[DFT-LDA] LaFe2Pb [No. 194]: formation energy = 0.12 eV per atom
[MACE-MPA-0 (machine-learned potential)] Mn2Fe5Zn [No. 139]: formation energy = 0.06 eV per atom
[DFT (PBEsol)] Si13C [No. 44]: formation energy = 0.09 eV per atom
[HSE06 hybrid DFT] Sc4ZrAu [No. 123]: formation energy = -0.24 eV per atom
[DFT (PBEsol)] NiAgCu3 [Cm]: formation energy = 0.10 eV per atom
[SCAN+rVV10] YGaCO [No. 166]: formation energy = -1.58 eV per atom
[WC] Mn7Fe [No. 225] (remark: doubtful: it includes the strain energy of another functional's geometry): formation energy = 0.01 eV per atom
[r2SCAN meta-GGA] GaSeS [No. 53]: formation energy = -0.57 eV per atom
[AM05] TiMoIr2Co4 [No. 38] (remark: doubtful: it includes the strain energy of another functional's geometry): formation energy = -0.31 eV per atom
[rVV10] Zr3S4Te2 [No. 12]: formation energy = -1.39 eV per atom
[MACE-MPA-0 (machine-learned potential)] Mg2ZnS2Se [No. 36]: formation energy = -1.17 eV per atom
[LAK] B6P3BiSb2 [No. 156]: formation energy = 0.25 eV per atom
[HSE06 hybrid DFT] SrGeOSe2 [No. 19] (remark: doubtful: it includes the strain energy of another functional's geometry): formation energy = -1.57 eV per atom
[RPA@r2SCAN] MoIr [R-3m]: formation energy = -0.14 eV per atom
[vdW-DF-cx] ZrPtS3Se [No. 6]: formation energy = -1.06 eV per atom
[r2SCAN meta-GGA] La2YIn3Te6 [No. 12]: formation energy = -1.22 eV per atom